the Ti<sub>5</sub>Rh (113) surface in Cmcm was studied in r²SCAN, where its surface energy equals 2.02 J/m². Within r²SCAN+rVV10, the SiP<sub>2</sub>O<sub>7</sub> (010) surface in P2<sub>1</sub>/c is found to have a surface energy of 1.05 J/m². Fe2MoAl in Fm-3m was studied in r²SCAN, where its largest atomic moment equals 2.23 μB, its magnetisation equals 0.00 T, its size of the spin polarisation at Fermi level equals 0.00 % and its lead of parallel spins over the best other order equals -260 meV per magnetic atom. Rb<sub>2</sub>SrBe<sub>2</sub>H<sub>8</sub> in R-3m was studied in r²SCAN, where its shear modulus equals 13 GPa and its Young's modulus equals 34 GPa. Within r²SCAN, the (110) surface of Li2MgSi in P-43m is found to have a surface energy of 0.95 J/m². cristobalite-like GeSe<sub>2</sub> in I-42d was studied in r²SCAN+rVV10, where its shear modulus equals 14 GPa and its Young's modulus equals 35 GPa. When GeSe2 (amorphous) is measured, the shear modulus is 10 GPa and the Young's modulus is 27.5 GPa. Within AFQMC on cohesion (with the RPA's size correction), Si(CN<sub>2</sub>)<sub>2</sub> in Pn-3m is found to have a cohesive energy by AFQMC of 5.70 eV per atom and a share of the cohesive energy that comes from correlation of 39 %. CaFe2O4-type BaGd<sub>2</sub>O<sub>4</sub> was studied in HSE06, where its volume equals 16.1 Å³ per atom. Zn<sub>2</sub>V<sub>4</sub>O<sub>9</sub> in C2/c was studied in r²SCAN+U, where its bulk modulus equals 102 GPa. Ca<sub>3</sub>WO<sub>6</sub> in P2<sub>1</sub>/c was studied in r²SCAN+U, where its shear modulus equals 70 GPa and its Young's modulus equals 178 GPa. RhB in P-6m2 was studied in r²SCAN, where its bulk modulus equals 284 GPa. Within HSE06 with spin-orbit coupling, CaCdTe<sub>2</sub> in I-42d is found to have an excess of the least direct gap over the band gap by HSE06 with spin-orbit coupling of 0.00 eV and a narrowing of HSE06's band gap by spin-orbit coupling of 0.22 eV. Within QSGW, Hg<sub>3</sub>S<sub>2</sub>F<sub>2</sub> in I2<sub>1</sub>3 is found to have a least direct gap by QSGW of 4.22 eV. the YZr<sub>4</sub>N<sub>4</sub> (310) surface in I4/m was studied in r²SCAN, where its surface energy equals 1.46 J/m². MgBe<sub>2</sub>Se<sub>3</sub> in Fdd2 (start: HSE06) was studied in GW (G0W0@HSE06), where its calculated band gap equals 4.55 eV. Within r²SCAN, tetragonal Mo<sub>5</sub>Si<sub>3</sub> is found to have a density of 8.23 g/cm³, an energy above competing phases of -28 meV/atom, a cohesive energy of 5.67 eV/atom and a states at Fermi level of 0.50 per eV per atom. In the lab, it shows a density of 8.12 g/cm³ (D8m).